{"compound": "amorphous SiO₂ surface model (OH coverage = 4.1 nm⁻²)", "system": "band of the antisymmetric Si-Cl stretch of Cl bonded to Si (mixed with the skeletal bend at Si bonded to C, two Cl and O; one mode per cell) at the reacting site after the step O-H* + Si(nPr)Cl3 → O-Si(nPr)Cl2* + HCl, lateral cell size 1.5 nm²", "method": "DFT-PBEsol", "remark": "not checked against measurements; one small patch, and a learned potential made the glass; the product may have lower forms", "infrared intensity (per cell, field normal to the surface) [km/mol]": 42}
{"compound": "Si(111) with a full monolayer of H in on-top sites", "system": "band of the rock of CH2 bonded to C and N (mixed with the rock of CH3 bonded to C; 3 modes per cell) at the reacting site after the step Si-H* + Hf(NEtMe)4 → Si-Hf(NEtMe)3* + HNEtMe, lateral cell size 1.2 nm²", "method": "DFT-PBEsol", "remark": "not checked against measurements; the product may have lower forms", "infrared intensity (per cell, field normal to the surface) [km/mol]": 0.1}